First-principles data

## IrSrSbO<sub>6</sub> (P-31c, trigonal)
r2SCAN shifted to the HSE06 gap results
direct contribution to the absorption coefficient at 589 nm: 19 per μm

## Ag2Sb2S5 (P-1)
r2SCAN shifted to the HSE06 gap results
direct contribution to the absorption coefficient at 589 nm: 18 per μm

## C<sub>18</sub>H<sub>10</sub>F<sub>6</sub> (P-1, triclinic)
r2SCAN+rVV10 shifted to the HSE06 gap results
direct contribution to the absorption coefficient at 589 nm: 18 per μm

## Pu<sub>2</sub>NpRb<sub>3</sub>S<sub>6</sub> (C2/m, monoclinic)
r2SCAN+rVV10 shifted to the HSE06 gap results
direct contribution to the absorption coefficient at 589 nm: 10 per μm

## Au<sub>2</sub>Na<sub>4</sub>SbP (Amm2, orthorhombic)
r2SCAN shifted to the HSE06 gap results
direct contribution to the absorption coefficient at 589 nm: 20 per μm

## C<sub>12</sub>H<sub>14</sub>FeN<sub>4</sub>O<sub>6</sub> (P-1, triclinic)
r2SCAN+rVV10 shifted to the HSE06 gap results
direct contribution to the absorption coefficient at 589 nm: 19 per μm

## As<sub>4</sub>Se<sub>2</sub>S<sub>3</sub> (C2/c, monoclinic)
r2SCAN+rVV10 shifted to the HSE06 gap results
direct contribution to the absorption coefficient at 589 nm: 5.8 per μm

## PaNiRbS<sub>3</sub> (Cmcm, orthorhombic)
r2SCAN shifted to the HSE06 gap results
direct contribution to the absorption coefficient at 589 nm: 20 per μm

## BaSb (P-62m, hexagonal)
r2SCAN+rVV10 shifted to the HSE06 gap results
direct contribution to the absorption coefficient at 589 nm: 12 per μm

## KCsTe<sub>5</sub> (Cm, monoclinic)
r2SCAN+rVV10 shifted to the HSE06 gap results
direct contribution to the absorption coefficient at 589 nm: 27 per μm

## Ag<sub>2</sub>GeF<sub>7</sub> (C2/c, monoclinic)
r2SCAN shifted to the HSE06 gap results
direct contribution to the absorption coefficient at 589 nm: 6.8 per μm
photovoltaic efficiency limit of a 0.5 μm film from direct optical transitions: 24.8 %

## NiCuAgF<sub>6</sub> (P-31c, trigonal)
r2SCAN+U shifted to the HSE06 gap results
direct contribution to the absorption coefficient at 589 nm: 0.00 per μm
photovoltaic efficiency limit of a 0.5 μm film from direct optical transitions: 29.2 %

## AcCs<sub>3</sub>F<sub>7</sub> (Cm, monoclinic)
r2SCAN shifted to the HSE06 gap results
direct contribution to the absorption coefficient at 589 nm: 27 per μm

## IrLi<sub>6</sub>CsO<sub>6</sub> (R-3m, rhombohedral)
r2SCAN shifted to the HSE06 gap results
direct contribution to the absorption coefficient at 589 nm: 4.2 per μm
photovoltaic efficiency limit of a 0.5 μm film from direct optical transitions: 24.8 %

## NpNaSeS (R3m, rhombohedral)
r2SCAN+rVV10 shifted to the HSE06 gap results
direct contribution to the absorption coefficient at 589 nm: 8.1 per μm

## VKS<sub>2</sub> (C2/c, monoclinic)
r2SCAN+rVV10 shifted to the HSE06 gap results
direct contribution to the absorption coefficient at 589 nm: 23 per μm